First-principles data

## K3Cr(O2)4 (I-42m)
HSE06 results
remark: the magnetic order is undecided
maximum local moment m_max: 1.15 μ_B
magnetisation μ_0M: 0.07 T
energy change from FM to the most stable non-FM ordering: 0.0 meV per magnetic atom

## Gd3Te4 (I-43d, No. 220)
r²SCAN results
remark: the magnetic order is undecided
maximum local moment m_max: 7.04 μ_B
magnetisation μ_0M: 0.00 T
magnitude of the spin polarisation of the Fermi-level density of states: 0.00 %
energy change from FM to the most stable non-FM ordering: -1 meV per magnetic atom

## ScPuO4 (P2/c, No. 13)
r²SCAN results
maximum local moment m_max: 2.85 μ_B
magnetisation μ_0M: 0.51 T
energy change from FM to the most stable non-FM ordering: 1 meV per magnetic atom

## YNiBiO (P4/nmm)
r²SCAN results
remark: the magnetic order is undecided
maximum local moment m_max: 0.53 μ_B
magnetisation μ_0M: 0.10 T
magnitude of the spin polarisation of the Fermi-level density of states: 35 %
energy change from FM to the most stable non-FM ordering: 1 meV per magnetic atom

## FeNbO4 (C2/m, No. 12)
HSE06 results
maximum local moment m_max: 3.97 μ_B
magnetisation μ_0M: 0.00 T
energy change from FM to the most stable non-FM ordering: -77 meV per magnetic atom

## MnFe14Si (Pm-3m, No. 221)
r²SCAN results
maximum local moment m_max: 3.35 μ_B
magnetisation μ_0M: 2.45 T
magnitude of the spin polarisation of the Fermi-level density of states: 34 %
energy change from FM to the most stable non-FM ordering: 21 meV per magnetic atom

## Ba3Mo2O8 (C2, No. 5)
r²SCAN+U results
maximum local moment m_max: 0.42 μ_B
magnetisation μ_0M: 0.00 T
energy change from FM to the most stable non-FM ordering: -1 meV per magnetic atom

## Zn7PdHf8F48 (R-3, No. 148)
PBE0 results
remark: the magnetic order is undecided
maximum local moment m_max: 1.51 μ_B
magnetisation μ_0M: 0.02 T

## FeBi (P63/mmc, No. 194)
r²SCAN results
maximum local moment m_max: 2.85 μ_B
magnetisation μ_0M: 0.74 T
magnitude of the spin polarisation of the Fermi-level density of states: 20 %
energy change from FM to the most stable non-FM ordering: 25 meV per magnetic atom

## Cr4Sn3AsP8O32 (Cm)
r²SCAN+U results
remark: the magnetic order is undecided
maximum local moment m_max: 3.02 μ_B
magnetisation μ_0M: 0.30 T
magnitude of the spin polarisation of the Fermi-level density of states: 100 %
energy change from FM to the most stable non-FM ordering: 0.0 meV per magnetic atom

## Y7Mn8SiTe8O48 (P1)
r²SCAN+U results
remark: the magnetic order is undecided
maximum local moment m_max: 4.19 μ_B
magnetisation μ_0M: 0.12 T
energy change from FM to the most stable non-FM ordering: 0.0 meV per magnetic atom

## Zn16CrW7O32 (C2, No. 5)
r²SCAN+U results
remark: the magnetic order is undecided
maximum local moment m_max: 1.60 μ_B
magnetisation μ_0M: 0.01 T
magnitude of the spin polarisation of the Fermi-level density of states: 18 %
energy change from FM to the most stable non-FM ordering: 1 meV per magnetic atom

## MnCl2 (P-3m1, No. 164)
r²SCAN results
maximum local moment m_max: 4.45 μ_B
magnetisation μ_0M: 0.00 T
energy change from FM to the most stable non-FM ordering: -2 meV per magnetic atom

## LaZrSb (I4/mmm, No. 139)
r²SCAN results
maximum local moment m_max: 0.21 μ_B
magnetisation μ_0M: 0.00 T
magnitude of the spin polarisation of the Fermi-level density of states: 0.00 %
energy change from FM to the most stable non-FM ordering: -6 meV per magnetic atom

## FeNbTe3 (P21/m)
r²SCAN results
maximum local moment m_max: 2.89 μ_B
magnetisation μ_0M: 0.00 T
energy change from FM to the most stable non-FM ordering: -57 meV per magnetic atom

## Hg3Cd8RuSe12 (P1, No. 1)
r²SCAN+rVV10 results
maximum local moment m_max: 2.51 μ_B
magnetisation μ_0M: 0.00 T
energy change from FM to the most stable non-FM ordering: -17 meV per magnetic atom

## Ca2CoGe2O7 (P-421m)
HSE06 results
maximum local moment m_max: 2.50 μ_B
magnetisation μ_0M: 0.00 T
energy change from FM to the most stable non-FM ordering: -2 meV per magnetic atom

## Ti4AgGaC2 (P63/mmc)
r²SCAN results
remark: the magnetic order is undecided
maximum local moment m_max: 0.11 μ_B
magnetisation μ_0M: 0.06 T
magnitude of the spin polarisation of the Fermi-level density of states: 24 %

## Ti2FeIrSb2 (I-42d)
r²SCAN results
maximum local moment m_max: 1.86 μ_B
magnetisation μ_0M: 0.10 T
magnitude of the spin polarisation of the Fermi-level density of states: 97 %
energy change from FM to the most stable non-FM ordering: 10 meV per magnetic atom

## TiSeCl (P21/m)
HSE06+D3 results
maximum local moment m_max: 0.78 μ_B
magnetisation μ_0M: 0.00 T
energy change from FM to the most stable non-FM ordering: -13 meV per magnetic atom

## Cu3GaS4 (I-42m)
HSE06 results
maximum local moment m_max: 0.24 μ_B
magnetisation μ_0M: 0.12 T

## NpHBr2 (P63/mmc, No. 194)
r²SCAN+rVV10 results
maximum local moment m_max: 3.31 μ_B
magnetisation μ_0M: 0.00 T
energy change from FM to the most stable non-FM ordering: -16 meV per magnetic atom

## Pm2InTe (Fm-3m, No. 225)
r²SCAN results
remark: 4f moments left out; the magnetic order is undecided
maximum local moment m_max: 0.07 μ_B
magnetisation μ_0M: 0.01 T
magnitude of the spin polarisation of the Fermi-level density of states: 10 %
energy change from FM to the most stable non-FM ordering: 1 meV per magnetic atom

## Ba24Mn7O36(AsO4) (Imm2, No. 44)
r²SCAN+U results
remark: the magnetic order is undecided
maximum local moment m_max: 3.07 μ_B
magnetisation μ_0M: 0.02 T
energy change from FM to the most stable non-FM ordering: -3 meV per magnetic atom